{"formula": "Mg2InAsN4", "sg": "Pmn21", "case": "temperature: 300, mass of: As, mass: 121.8", "xc": "Boltzmann equation in the hybrid HSE06, with As's mass set to 121.8", "direction-averaged lattice thermal conductivity κ_lat at room temperature from the HSE06 phonon BTE with one element's atomic mass altered [W/(m·K)]": 41.37, "largest eigenvalue of the κl tensor at room temperature (Peierls–Boltzmann equation, HSE06, mass of one species rescaled) [W/(m·K)]": 47.89, "HSE06 Boltzmann-transport lattice thermal conductivity κl along the poorest-conducting direction at room temperature after mass substitution on one element [W/(m·K)]": 31.71, "ratio of maximum to minimum directional lattice thermal conductivity at room temperature from the Boltzmann transport equation with HSE06 and a modified atomic mass for one element": 1.51, "mean lattice thermal conductivity κl at room temperature from HSE06 Boltzmann transport, with all elements monoisotopic and one assigned a different mass [W/(m·K)]": 41.97, "mean relative phonon linewidth at room temperature (BTE, HSE06, one element's mass changed) [%]": 0.52}
{"formula": "magnesium phosphide MgP4", "sg": "P21/c", "case": "temperature: 300, grain: 20, mass of: Mg, mass: 112.4", "xc": "Boltzmann equation in the hybrid HSE06, with Mg's mass set to 112.4", "direction-averaged lattice thermal conductivity κ_lat at room temperature from the HSE06 phonon BTE with one element's atomic mass altered [W/(m·K)]": 4.74, "largest eigenvalue of the κl tensor at room temperature (Peierls–Boltzmann equation, HSE06, mass of one species rescaled) [W/(m·K)]": 5.41, "HSE06 Boltzmann-transport lattice thermal conductivity κl along the poorest-conducting direction at room temperature after mass substitution on one element [W/(m·K)]": 3.80, "ratio of maximum to minimum directional lattice thermal conductivity at room temperature from the Boltzmann transport equation with HSE06 and a modified atomic mass for one element": 1.42, "mean lattice thermal conductivity κl at room temperature from HSE06 Boltzmann transport, with all elements monoisotopic and one assigned a different mass [W/(m·K)]": 4.89, "mean relative phonon linewidth at room temperature (BTE, HSE06, one element's mass changed) [%]": 1.20}
{"formula": "double perovskite Ba2MgWO6", "case": "temperature: 300, mass of: Mg, mass: 65.4", "xc": "Boltzmann equation in the hybrid HSE06, with Mg's mass set to 65.4", "direction-averaged lattice thermal conductivity κ_lat at room temperature from the HSE06 phonon BTE with one element's atomic mass altered [W/(m·K)]": 5.88, "largest eigenvalue of the κl tensor at room temperature (Peierls–Boltzmann equation, HSE06, mass of one species rescaled) [W/(m·K)]": 5.88, "HSE06 Boltzmann-transport lattice thermal conductivity κl along the poorest-conducting direction at room temperature after mass substitution on one element [W/(m·K)]": 5.88, "ratio of maximum to minimum directional lattice thermal conductivity at room temperature from the Boltzmann transport equation with HSE06 and a modified atomic mass for one element": 1.00, "mean lattice thermal conductivity κl at room temperature from HSE06 Boltzmann transport, with all elements monoisotopic and one assigned a different mass [W/(m·K)]": 5.94, "mean relative phonon linewidth at room temperature (BTE, HSE06, one element's mass changed) [%]": 1.52}
{"formula": "Mg3ZnTe4", "sg": "P-43m", "case": "temperature: 300, grain: 20, mass of: Zn, mass: 200.6", "xc": "Boltzmann equation in the hybrid HSE06, with Zn's mass set to 200.6", "direction-averaged lattice thermal conductivity κ_lat at room temperature from the HSE06 phonon BTE with one element's atomic mass altered [W/(m·K)]": 6.18, "largest eigenvalue of the κl tensor at room temperature (Peierls–Boltzmann equation, HSE06, mass of one species rescaled) [W/(m·K)]": 6.18, "HSE06 Boltzmann-transport lattice thermal conductivity κl along the poorest-conducting direction at room temperature after mass substitution on one element [W/(m·K)]": 6.18, "ratio of maximum to minimum directional lattice thermal conductivity at room temperature from the Boltzmann transport equation with HSE06 and a modified atomic mass for one element": 1.00, "mean lattice thermal conductivity κl at room temperature from HSE06 Boltzmann transport, with all elements monoisotopic and one assigned a different mass [W/(m·K)]": 6.55, "mean relative phonon linewidth at room temperature (BTE, HSE06, one element's mass changed) [%]": 0.93}
{"formula": "scandium aluminum nitride ScAl3N4", "sg": "Cm", "case": "temperature: 300, mass of: Sc, mass: 69.7", "xc": "Boltzmann equation in the hybrid HSE06, with Sc's mass set to 69.7", "direction-averaged lattice thermal conductivity κ_lat at room temperature from the HSE06 phonon BTE with one element's atomic mass altered [W/(m·K)]": 72.00, "largest eigenvalue of the κl tensor at room temperature (Peierls–Boltzmann equation, HSE06, mass of one species rescaled) [W/(m·K)]": 92.88, "HSE06 Boltzmann-transport lattice thermal conductivity κl along the poorest-conducting direction at room temperature after mass substitution on one element [W/(m·K)]": 59.92, "ratio of maximum to minimum directional lattice thermal conductivity at room temperature from the Boltzmann transport equation with HSE06 and a modified atomic mass for one element": 1.55, "mean lattice thermal conductivity κl at room temperature from HSE06 Boltzmann transport, with all elements monoisotopic and one assigned a different mass [W/(m·K)]": 72.03, "mean relative phonon linewidth at room temperature (BTE, HSE06, one element's mass changed) [%]": 0.34}
{"formula": "dolomite-type SrSn(BO3)2", "sg": "R-3", "case": "temperature: 300, mass of: Sr, mass: 40.1", "xc": "Boltzmann equation in the hybrid HSE06, with Sr's mass set to 40.1", "direction-averaged lattice thermal conductivity κ_lat at room temperature from the HSE06 phonon BTE with one element's atomic mass altered [W/(m·K)]": 8.33, "largest eigenvalue of the κl tensor at room temperature (Peierls–Boltzmann equation, HSE06, mass of one species rescaled) [W/(m·K)]": 9.92, "HSE06 Boltzmann-transport lattice thermal conductivity κl along the poorest-conducting direction at room temperature after mass substitution on one element [W/(m·K)]": 5.16, "ratio of maximum to minimum directional lattice thermal conductivity at room temperature from the Boltzmann transport equation with HSE06 and a modified atomic mass for one element": 1.92, "mean lattice thermal conductivity κl at room temperature from HSE06 Boltzmann transport, with all elements monoisotopic and one assigned a different mass [W/(m·K)]": 8.47, "mean relative phonon linewidth at room temperature (BTE, HSE06, one element's mass changed) [%]": 1.54}
{"formula": "magnesium gallium telluride Mg2Ga2Te5", "sg": "C2", "case": "temperature: 300, grain: 50, mass of: Mg, mass: 112.0", "xc": "Boltzmann equation in the hybrid HSE06, with Mg's mass set to 112", "direction-averaged lattice thermal conductivity κ_lat at room temperature from the HSE06 phonon BTE with one element's atomic mass altered [W/(m·K)]": 2.97, "largest eigenvalue of the κl tensor at room temperature (Peierls–Boltzmann equation, HSE06, mass of one species rescaled) [W/(m·K)]": 3.74, "HSE06 Boltzmann-transport lattice thermal conductivity κl along the poorest-conducting direction at room temperature after mass substitution on one element [W/(m·K)]": 2.39, "ratio of maximum to minimum directional lattice thermal conductivity at room temperature from the Boltzmann transport equation with HSE06 and a modified atomic mass for one element": 1.57, "mean lattice thermal conductivity κl at room temperature from HSE06 Boltzmann transport, with all elements monoisotopic and one assigned a different mass [W/(m·K)]": 3.01, "mean relative phonon linewidth at room temperature (BTE, HSE06, one element's mass changed) [%]": 1.26}
{"formula": "Mo2SiO8", "sg": "P2/c", "case": "temperature: 300, mass of: Si, mass: 72.6", "xc": "Boltzmann equation in the hybrid HSE06, with Si's mass set to 72.6", "direction-averaged lattice thermal conductivity κ_lat at room temperature from the HSE06 phonon BTE with one element's atomic mass altered [W/(m·K)]": 7.64, "largest eigenvalue of the κl tensor at room temperature (Peierls–Boltzmann equation, HSE06, mass of one species rescaled) [W/(m·K)]": 9.69, "HSE06 Boltzmann-transport lattice thermal conductivity κl along the poorest-conducting direction at room temperature after mass substitution on one element [W/(m·K)]": 6.48, "ratio of maximum to minimum directional lattice thermal conductivity at room temperature from the Boltzmann transport equation with HSE06 and a modified atomic mass for one element": 1.50, "mean lattice thermal conductivity κl at room temperature from HSE06 Boltzmann transport, with all elements monoisotopic and one assigned a different mass [W/(m·K)]": 7.71, "mean relative phonon linewidth at room temperature (BTE, HSE06, one element's mass changed) [%]": 1.71}